DFT results

Task: estimate the r2SCAN result for InAuO (P4222).
Answer: volume 20.7 Å³/atom

Q: What does PBE give for WMoSe2Te2 (Pm) (+5.4% shear strain between [100] and [010])?
A: The density of states within about 0.4 eV of the Fermi level is 0.307 states/eV per atom.